{"formula": "InGaZnO4", "sg": "P2/m", "case": "Se on O's site, Ga and Zn ordered in rows, charge +1, spin 1/2, on the O site with 2 Ga and 2 Zn at a mean 2.03 Å, about Cs symmetry, nucleus: Zn with 4 O at 1.90 to 2.03 Å and 1 Se at 2.51 Å, 2.51 Å from the atom with the most spin", "xc": "DD-PBE0 on HSE06 geometries", "remark": "this charge is never the stable one", "zinc-67 nuclear quadrupole coupling constant (NQCC) [MHz]": -10.1, "Voronoi spin population of the atom [electrons]": 0.045}
{"formula": "molybdenum (Mo)", "sg": "Im3̄m, cubic", "case": "S replacing Mo at the coherent twin interface with (112) twin plane", "xc": "DFT (r2SCAN)", "remark": "not checked against measurements", "ΔE_seg (site adjacent to the fault plane, nearest position, negative = segregation favored) [eV]": -0.262, "minimum segregation energy among sites near the fault, negative if attractive [eV]": -0.669}
{"formula": "Cu₂As", "sg": "P4/nmm, tetragonal", "case": "r²SCAN geometry", "xc": "HSE06 + Boltzmann transport with a constant mean free path", "remark": "the same calculation in r2SCAN missed its lab check", "effective carrier density derived from the magnitude of the averaged Hall coefficient at 295 K [×10²² cm⁻³]": 8.49, "Hall mobility at 295 K normalized to a 1 nm mean free path [cm² V⁻¹ s⁻¹]": 0.689}
{"formula": "Br(ads) layer on the Mo/Si-terminated (110) facet of tetragonal MoSi₂", "case": "1.25 nm² surface supercell", "xc": "harmonic free energies on r2SCAN+rVV10//rev-vdW-DF2", "remark": "not checked against measurements; rough, and ignores reactions; a lower bound, as no denser layer was counted", "equilibrium surface density of the adlayer, 200 °C, 10 Pa Br₂ [per nm²]": 8.8, "equilibrium surface density of the adlayer, 300 °C, 10 Pa Br₂ [per nm²]": 8.8, "equilibrium surface density of the adlayer, 400 °C, 10 Pa Br₂ [per nm²]": 7.2}
{"formula": "Mo₃Al", "sg": "Pm3̄n, cubic", "case": "Al randomly substituted for Mo, concentration 4% on the molybdenum sublattice, 3.1 per 100 sites overall, frozen ions, orientationally averaged", "xc": "LDA + Kubo-Greenwood on PBEsol geometries", "remark": "not checked against measurements", "ρ0 [μΩ cm]": 105, "ratio of residual resistivity ρ0 to defect content [μΩ cm per % of sites]": 34}
{"formula": "Al₀.₂₅Ga₀.₇₅N(0001)–Al₂O₃ interface structure", "case": "O atom (bonded to 3 Al at 1.74 to 1.93 Å; 3.1 Å from the defect's centre; 1.2 Å into the amorphous Al2O3 from the interface at the N face (000-1) of Al0.25Ga0.75N) at an O vacancy with added 2 F (charge 0; 1.2 Å into the amorphous Al2O3 from the interface at the N face (000-1) of Al0.25Ga0.75N) in a stack", "xc": "PBEsol ΔSCF on HSE06 geometries", "remark": "atoms' shifts narrowly missed their lab check; one small model of the interface; the glass has partly ordered", "ΔBE (O 1s, same atom, with defect minus without) [eV]": -0.54, "O 1s initial-state shift referenced to the same atom without the defect [eV]": -0.56, "final-state (screening) contribution to the O 1s binding energy shift relative to the same atom in the defect-free structure [eV]": 0.02}
{"formula": "a-InGaZnO (In:Ga:Zn = 5:1:6)", "case": "O atom (neighbours Ga at 1.92 Å (which has 5 O), In at 2.25 Å (5 O), In at 2.27 Å (5 O), In at 2.43 Å (6 O), In at 2.51 Å (6 O); 2.55 Å from the defect) at interstitial H (charge -1; as H on metal; nearest metals In at 2.1 Å, In at 2.2 Å, In at 2.2 Å, In at 2.9 Å and Zn at 2.9 Å)", "xc": "r2SCAN ΔSCF", "remark": "not checked against measurements; a learned potential made the glass; usually not the lowest form at this charge; without the cell's charged background, about 0.2 eV higher per unit of positive charge", "ΔEB(O 1s) with respect to the pristine-film O average [eV]": -0.25}
{"formula": "IrAl", "sg": "Pm-3m", "case": "free-standing 1.47 nm diameter [100] nanowire, 38 atoms per repeat, as Al19Ir19, 300 K, current along the wire", "xc": "DFT (r2SCAN)", "remark": "not checked against measurements", "Sharvin conductance at a Fermi-level offset of -0.2 eV [G₀]": 14.6, "Sharvin conductance at a Fermi-level offset of -0.1 eV [G₀]": 13.6, "Sharvin conductance at a Fermi-level offset of +0.1 eV [G₀]": 15.0, "Sharvin conductance at a Fermi-level offset of +0.2 eV [G₀]": 15.0}
{"formula": "ruthenium metal (Ru)", "sg": "P6₃/mmc, hexagonal", "case": "self-supporting film (orientation (0001), thickness 0.64 nm), 3 atomic layers thick, top surface covered by an ordered fluorine overlayer at 7.9 atoms nm⁻²", "xc": "DFT (r2SCAN)", "remark": "not checked against measurements", "E_ads per F atom (vs. ½ F₂, negative = exothermic, ZPE excluded) [eV]": -3.12}
{"formula": "H-covered Si₀.₅Ge₀.₅(001)-2×1, coherently strained to Si (−2.0% in-plane strain)", "case": "reaction SiCl2(g) + H* → SiHCl2* (insertion in a surface bond) at a surface Si atom, surface cell area 2.36 nm²", "xc": "r2SCAN+rVV10", "remark": "one random arrangement of the alloy", "ZPE correction to the activation barrier, relative to the adsorbed state [eV]": -0.02, "ZPE correction to the transition state energy, referenced to the separated reactants [eV]": 0.00, "ΔE_ZPE of adsorption, prior to reaction [eV]": 0.01, "zero-point energy correction to the reaction energy from the separated reactants to the product [eV]": 0.07}
{"formula": "fluorinated α-phase Al₂O₃(0001) with 15.3 F per square nanometre", "case": "reaction Al* + 3 F* + Hacac(g) → Al vacancy + AlF2(acac)(g) + HF(g) at a top Al atom (originally bonded to 3 O and 3 F), surface unit cell of 1.37 nm²", "xc": "HSE06-D3(BJ)//r2SCAN+rVV10", "remark": "r2SCAN+rVV10 missed its lab check on which materials etch", "overall reaction energy, normalized per atom removed [eV]": 3.41}
{"formula": "the aqueous oxidation of the Si-H bond of SiH(SiH3)2-H (a cluster model of silicon) by H2SO5", "case": "3 further explicit waters, etchant at 1 mol/L, its parts already together, one-step oxidation", "xc": "ωB97M-V/SMD//B3LYP-D4", "remark": "this method missed its lab check; probably too high, as this functional overestimates saddles with a long O-O bond", "electronic energy of the transition state relative to the separated reactants (Si-O forms, H-O forms, Si-H breaks, O-O breaks and H transfer) [kJ/mol]": 101.8}